α-quartz O2Si [P3221], Os dopant on a Si site, N↑ − N↓ equivalent to 0 μB at q = 0 and 1 μB at q = -1, higher-lying local minimum at q = -1 by HSE06 (remark: the spin is unsure; a lower electronic state was found; such values missed their lab check) -> reorganisation energy λ for q = 0, starting at the q = -1 equilibrium geometry 1.89 eV, S_HR in charge state 0, from the geometry of charge state -1 82, effective phonon energy ħΩ in charge state 0, along the 0/-1 configuration coordinate 20 meV, reorganisation energy λ for q = -1, starting at the q = 0 equilibrium geometry 1.58 eV, S_HR in charge state -1, from the geometry of charge state 0 52, effective phonon energy ħΩ in charge state -1, along the 0/-1 configuration coordinate 25 meV
m-HfO2, Mo in an interstitial position, N↑ − N↓ equivalent to 1 μB at q = -3 and 0 μB at q = -4 by r2SCAN (remark: one charge is never the lowest (negative U); one charge would lose its carrier to a band; such values missed their lab check) -> reorganisation energy λ for q = -3, starting at the q = -4 equilibrium geometry 0.92 eV, S_HR in charge state -3, from the geometry of charge state -4 40, effective phonon energy ħΩ in charge state -3, along the -3/-4 configuration coordinate 17 meV, effective phonon energy ħΩ in charge state -4, along the -3/-4 configuration coordinate 17 meV